First-principles data

When the Ba₂MgAl₇ (111) surface [P4̄m2, no. 115] is calculated with r2SCAN+rVV10, the work function φ is 3.50 eV.

We ran HSE06 on pyrochlore gadolinium hafnate and found that its theoretical direct band gap is 5.04 eV and its theoretical band gap including spin-orbit coupling is 4.97 eV.

We ran r2SCAN on the CeIr₂B (001) surface [I4₁/amd, no. 141] and found that its surface energy γ is 1.35 J/m^2.

When As2TeSe2 [C2/m] is calculated with r2SCAN, the calculated density is 5.24 g cm⁻³, the decomposition energy (negative if stable) is 12 meV/atom and the energy of cohesion is 2.69 eV atom⁻¹.

We ran r2SCAN on SrBi₂O₆ [P3̄1m, no. 162] and found that its ion-clamped dielectric constant (r²SCAN) is 4.06.

We ran r2SCAN on Zr₃AlO [Cmcm, no. 63] and found that its bulk modulus is 147 GPa.

We ran r2SCAN on the barium magnesium tantalate (011̄1) surface [P3̄m1, no. 164] (on: cation) (remark: with the H2O split) and found that its E_ads (H₂O, metal/metalloid ion site) is -1.77 eV and its CO adsorption energy minus H₂O adsorption energy on a metal/metalloid cation is 1.13 eV.

When BaPt [R-3m] is calculated with r2SCAN+rVV10, the interlayer sliding barrier is 0.36 meV/Å^2 and the interlayer slip barrier (harder-to-shear interface if there are two) is 0.36 meV/Å^2.